DFT results

When half-Heusler YNiBi (F-43m) is calculated with r²SCAN, the stiffness coefficient c11 is 182 GPa, the stiffness coefficient c12 is 40.9 GPa and the stiffness coefficient c44 is 46.1 GPa.
We ran HSE06 + SOC on electrons in AlVO4 (Cmcm) and found that its thermopower at 900 K for a doping level of 1e+18 cm⁻³ is -892 uV/K, its thermopower at 900 K for a doping level of 1e+19 cm⁻³ is -693 uV/K, its thermopower at 900 K for a doping level of 1e+20 cm⁻³ is -495 uV/K and its thermopower at 900 K for a doping level of 1e+21 cm⁻³ is -297 uV/K.
When BaSrTe2 (R-3m, rhombohedral) (T = 600 K) is calculated with r2SCAN+rVV10, the median phonon mean free path for heat conduction is 14 nm, the median heat-carrier speed is 1.8 km s⁻¹ and the median τph (heat carriers) is 7.1 ps.
When Mg2AlO2(BO3) (Pbam) (at 600 K) is calculated with r²SCAN, the κL along a in a single 100 nm grain is 6.9 W m⁻¹ K⁻¹, the lattice contribution to the thermal conductivity along b within one grain of size 100 nm is 5.2 W m⁻¹ K⁻¹ and the c-axis lattice thermal conductivity of a single 100 nm grain is 12 W m⁻¹ K⁻¹.